At the PBEsol level, Ag3TaSe4 (space group P-43m) shows an orientationally averaged effective hole mass (harmonic average) of 0.600 mₑ, a Hill shear modulus of 12.00 GPa, a VRH Young's modulus of 31.13 GPa, an elastic stiffness constant C11 of 53.04 GPa and an elastic stiffness constant C12 of 11.82 GPa.